First-principles data

Formula	Space group	Functional	Remark	ΔHf [eV/atom]
CoCu3	Cmmm, no. 65	MACE-MPA-0 (machine-learned potential)	-	0.1
ordered In0.25Al0.25Ga0.5As0.5Sb0.5	Pm, no. 6	MACE-MPA-0 (machine-learned potential)	-	-0.2
ordered Rb0.5K0.5LaTe2	C2/m, no. 12	PET-OMat-S+D3(BJ) (machine-learned potential)	-	-1.5
NbMoN2	P-3m1, no. 164	PET-OMat-S (machine-learned potential)	-	-0.7
SrPbHf2O6	Pmm2, no. 25	MACE-MPA-0 (machine-learned potential)	-	-3.1
BiMnO3	R3	LDA	not the ground state; doubtful: it includes the strain energy of another functional's geometry	-1.7
YInO3	R3c, no. 161	PBE	doubtful: it includes the strain energy of another functional's geometry	-2.5
Cr2PI	Pmn21	WC	doubtful: it includes the strain energy of another functional's geometry	0.0
YScInN3	I4mm, no. 107	PBE	-	-1.1
Hf2CO	R-3m, no. 166	PBE	-	-1.8
AuNi2	Immm, no. 71	r2SCAN+rVV10	doubtful: it includes the strain energy of another functional's geometry	0.1
L12 Pt3Zn	-	RPBE	-	-0.3